Al2O3 on cation-terminated In0.5Ga0.5As(001), As atom (bonded to 2 Ga at 2.44 to 2.48 Å and 2 In at 2.60 to 2.64 Å; 2.1 Å into the In0.5Ga0.5As from the interface) in a stack by PBEsol ΔSCF on HSE06 geometries (remark: atoms' shifts narrowly missed their lab check; one small model of the interface; the alloy is an ordered stand-in) -> core-level As 3d binding-energy shift (relative to the mean line inside the In0.5Ga0.5As) -0.27 eV, initial-state part of the As 3d shift (relative to the mean line inside the In0.5Ga0.5As) -0.31 eV, final-state (screening) part of the As 3d shift (relative to the mean line inside the In0.5Ga0.5As) 0.04 eV
wurtzite GaN (P63mc), As on N's site next to interstitial H, charge -1, atom: As with 4 Ga at 2.26 to 2.30 Å, part of the defect by r2SCAN ΔSCF (remark: such values missed their lab check) -> core-level As 3d binding-energy shift (relative to As on Ga's site at charge +2) -5.51 eV, initial-state part of the As 3d shift (relative to As on Ga's site at charge +2) -5.56 eV, final-state (screening) part of the As 3d shift (relative to As on Ga's site at charge +2) 0.05 eV
CuAu-I ordered InGaAs2 (P-4m2), As on Ga's site, In and Ga in alternate (001) planes (the real alloy is mostly random), charge 0, atom: As with 4 As at 2.58 to 2.63 Å, part of the defect by HSE06 ΔSCF on r2SCAN geometries (remark: such values missed their lab check; one k-point can split like atoms by about 0.3 eV) -> core-level As 3d binding-energy shift (relative to the perfect crystal) 1.15 eV
GaAs, nearest-neighbor Si(As)–V(As) pair, charge +2, atom: As with 4 Ga at 2.39 to 2.50 Å, 4.0 Å from the defect by PBEsol ΔSCF on r2SCAN geometries (remark: such values missed their lab check; one k-point can split like atoms by about 0.3 eV) -> core-level As 3d binding-energy shift (relative to the perfect crystal) 0.57 eV
c-BAs, As(B), charge +2, atom: As with 4 As at 2.35 Å, part of the defect by HSE06 ΔSCF on r2SCAN geometries (remark: such values missed their lab check) -> core-level As 3d binding-energy shift (relative to the perfect crystal) 1.81 eV
Si, nearest-neighbor As(Si)–N(Si) pair, charge 0, atom: As with 3 Si at 2.38 Å, part of the defect by PBEsol ΔSCF on r2SCAN geometries (remark: such values missed their lab check; one k-point can split like atoms by about 0.3 eV) -> core-level As 3d binding-energy shift (relative to As on Si's site at charge +1) -1.20 eV
HfO2 film on the Ga-terminated GaAs(001) substrate, As atom (bonded to 4 Ga at 2.45 to 2.46 Å; 7.6 Å into the GaAs from the interface) in a stack by r2SCAN ΔSCF on HSE06 geometries (remark: atoms' shifts narrowly missed their lab check; one small model of the interface) -> core-level As 3d binding-energy shift (relative to the mean line inside the GaAs) 0.00 eV